Computed values

Q: What does r²SCAN give for Sr8BiSb5 (I-4)?
A: The mean density of states in a window of roughly ±0.4 eV centred on E_F is 0.736 states/eV per atom.

Task: estimate the LDA result for the Lu_{Sc} defect (12-fold site) in Y2Sc2O (P4/mmm) (on 1 of 12 sublattice sites).
Answer: mean density of states in a window of roughly ±0.4 eV centred on E_F 1.143 states/eV per atom